- reaction Ir(CH2CHCHCH2)(Cp)* → Ir(cyclo[CCHCHCHCH])(CH2CHCHCH2)* + H* on Ir(211) precovered with 1.6 (Cp) per nm², A = 1.82 nm²: RPBE//rev-vdW-DF2 (remark: the barrier may be too high, as the path starts above the reactants' lowest state) barrier height from the adsorbed reactant to the transition state 1.95 eV, transition-state level on the energy profile, with the gas-phase reactant as zero 0.48 eV, ΔEa,app (covered − clean), with gas-phase reference states 1.97 eV
- initial transition state for cleaving the Si-Si bond of Si(SiH₃)(OH)₂-SiH₃ (cluster model of Si) with aqueous F⁻, 6 further explicit waters, etchant at 1 mol/L, associative path; at this point: Si-F forms: B3LYP-D4/C-PCM Si–Si distance to the leaving group 2.380 Å, modulus of the imaginary frequency ωi 130 1/cm, r(Si–F, forming) 2.162 Å, angle θ between the incipient bond and the bond to the leaving group (LG) 176 °
- the gas-phase dissociative ionization e⁻ + Hf(MeCp)(NMe2)2 → Hf(MeCp)(NMe2) + NMe2⁺ (rearranged) + 2 e⁻: PBE0-D3(BJ)//ωB97X-D3(BJ) (remark: not checked against measurements; a ground state's spin is unsure) thermodynamic threshold energy at 0 K 9.78 eV
- amorphous In-Zn oxide (In:Zn = 5:1), O atom (bonded to 1 In and 3 Zn; 2.61 Å from the defect) at an O vacancy holding one H (charge -1; as H on metal; the missing O was bonded to 3 In; nearest metals In at 1.9 Å, In at 2.0 Å, In at 3.4 Å, In at 3.5 Å and Zn at 3.5 Å): r2SCAN (remark: such values missed their lab check; a learned potential made the glass; it may ionize in a larger cell; metals trap two of the electrons, and in HSE06 such forms are almost never as stable as charge +1) NQCC C_Q for ¹⁷O -2.59 MHz, electric field gradient asymmetry parameter 0.76
- single Sb atom adsorbed on Mo(100): PBEsol (remark: the same calculation in r2SCAN+rVV10 missed its lab check on barriers) adatom migration barrier for hopping in the most favourable direction 1.313 eV
- monoclinic Ga₂O₃, Ir incorporated on the Ga sublattice (IrGa), charge +2, spin 1, on the Ga site with 6 O at a mean 2.00 Å, about Cs symmetry, nucleus: Ga with 4 O at 1.82 to 1.90 Å, 3.41 Å from the atom with the most spin, mean of 2 alike: PBEsol on HSE06 geometries (remark: the isotropic part lacks core polarization) Fermi contact term for ⁶⁹Ga -6.95 MHz, anisotropic part (A∥ − a_iso)/2 of the ⁶⁹Ga hyperfine interaction 0.97 MHz
- ZrHfO₄ (Pc, #7), Ta incorporated on the Hf sublattice (TaHf), polar orthorhombic phase, Hf and Zr in alternate (001) planes, charge 0, spin 1/2, about C1 symmetry, nucleus: O with 1 Ta at 2.12 Å, 2 Zr at 2.15 to 2.25 Å and 1 Hf at 2.25 Å, 2.12 Å from the atom with the most spin: HSE06 ¹⁷O HFC principal value Aii (lowest in magnitude) 4.46 MHz, ¹⁷O HFC principal value Aii (second largest in magnitude) 5.41 MHz, ¹⁷O principal hyperfine coupling constant (largest in magnitude) -5.75 MHz, core spin-polarisation contribution to A_iso(¹⁷O) 1.37 MHz
- AlN(101̄0) with all outermost Al and N atoms singly capped by F and H respectively, etch step *AlF + *N + HF(g) + H2O(g) → *AlF-F + *N-H + H2O(g), where F is shared with Al (HF splitting its H-F bond over AlF and N, with H2O as the proton's relay), in-plane cell area of 0.93 nm²: r2SCAN+rVV10 (remark: not checked against measurements) pre-reaction coadsorption energy of the two molecules (negative values indicate binding) -1.27 eV, E_rxn (non-interacting products minus non-interacting reactants) 1.37 eV, reaction energy from separated reactants to separated products at the most favorable site found -0.03 eV, reaction energy from separated reactants to adsorbed products 0.64 eV
- W(CO)6 adsorbed on bare Pd(111), coverage 0.95 per nm², intact: rev-vdW-DF2 (remark: at best metastable, as a reacted form is lower in r2SCAN+rVV10) shortest W(adsorbate)-Pd(surface) bond length 2.83 Å
- Al₂O₃ on arsenic-terminated (001) In₀.₅Ga₀.₅As, regular As-As bond with added 2 H (charge +2; 1.1 Å into the In0.5Ga0.5As from the interface; nearest its centre are H at 1.2 Å, As at 1.9 Å and H at 1.9 Å) in a stack: PBEsol on HSE06 geometries (remark: atoms' shifts narrowly missed their lab check; one small model of the interface; the alloy is an ordered stand-in; atoms move off their sites) defect-induced In 3d BE shift in the initial-state approximation (one atom, 4.3 Å from the defect center) 0.37 eV, defect-induced As 3d BE shift in the initial-state approximation (one atom, 4.3 Å from the defect center) 1.29 eV, defect-induced O 1s BE shift in the initial-state approximation (one atom, 4.4 Å from the defect center) 0.52 eV, defect-induced O 1s BE shift in the initial-state approximation (one atom, 4.5 Å from the defect center) 0.32 eV, defect-induced As 3d BE shift in the initial-state approximation (one atom, 4.8 Å from the defect center) 0.36 eV, defect-induced O 1s BE shift in the initial-state approximation (one atom, 5.0 Å from the defect center) 0.36 eV
- breaking of the Y-O bond in a cluster model of Y₂O₃, Y(OH)₂(H₂O)-OY(OH)₂(H₂O), on reaction with HCl in the aqueous phase, 3 extra explicit H2O, [etchant] = 1 M (pre-associated), not the lowest path found, metal first coordinates the incoming group: ωB97M-V/C-PCM//B3LYP-D4 (remark: this method missed its lab check; the metal has fewer neighbors than in many solids, so may react far more easily than its film; the metal may hold too few waters; ωB97M-V's barriers on metals are below measured ones; forms with a further bridge, which can be much lower, were left out) effective activation Gibbs energy at 25 °C (maximum rise above the lowest preceding minimum, reactants included) 82.9 kJ mol⁻¹
- OH-terminated α-cristobalite SiO₂(101) with 4.9 single Si-OH groups per nm², band of the Mo-O stretch of O bonded to Mo (mixed with the Si-O stretch of O bonded to Mo and Si; the higher in wavenumber of 2 such; one mode per cell) at the reacting site after the step O-MoOCl3* + H → O-MoOCl2* + HCl (earlier: MoOCl4 binds at O-H and loses Cl as HCl), simulation cell of 1.6 nm²: r2SCAN+rVV10 (remark: such values missed their lab check in r2SCAN+rVV10; the product may have lower forms) harmonic normal-mode frequency 1055 1/cm, harmonic frequency with H replaced by D 1055 1/cm